Simulation summary

Mg2 Pd1 Sn2, (101) thin film, about 9 Å thick (on the ordered crystal's own axes) / optB88-vdW / density of states within about 0.2 eV of the Fermi level 0.227 states/eV per atom
Au2 In1 Sr1(10$\bar{1}$0) surface in #194, 8.3 Å film / WC / density of states within about 0.2 eV of the Fermi level 0.621 states/eV per atom
Sc2BiO2 in I4/mmm, (101) surface, 3.5 Å film / r²SCAN+D3(BJ)-ATM / density of states within about 0.2 eV of the Fermi level 0.293 states/eV per atom
Ag2 Cu1 In4(001) surface in #12, 10.5 Å film / DFT-LDA (remark: doubtful) / density of states within about 0.2 eV of the Fermi level 0.428 states/eV per atom